Computed values

According to r2SCAN, La₃MgZn₂ in P4/mmm has a bulk modulus of 43 GPa.

According to r2SCAN, Mg2AgSn in P4/mmm has a bulk modulus of 56 GPa.

According to r²SCAN+rVV10, TlTmSe2 in R-3m has a bulk modulus of 48 GPa.

At the r2SCAN level, HfTi₂Ni₂Pd₂As₄ in Pm shows a bulk modulus of 144 GPa.

At the r2SCAN level, Fe₂NiPt₄Cu in P4mm shows a bulk modulus of 220 GPa.

At the r2SCAN level, Y₂Pd₄Al₅ in Fmmm shows a bulk modulus of 114 GPa.

At the r²SCAN+rVV10 level, C₉H₁₃NO₆S in P2₁ shows a bulk modulus of 22 GPa.

According to r2SCAN, V6MnFe in I4/mmm has a bulk modulus of 123 GPa.

According to r2SCAN, ZnV2S4 in Ima2 has a bulk modulus of 94 GPa.

According to r2SCAN, BaCa₂Y₆O₁₂ in P6̄ has a bulk modulus of 127 GPa.

At the r2SCAN level, ScIrGa₅ in P4/mmm shows a bulk modulus of 107 GPa.

At the r2SCAN level, La₃MnAlS₇ in P6₃ shows a bulk modulus of 61 GPa.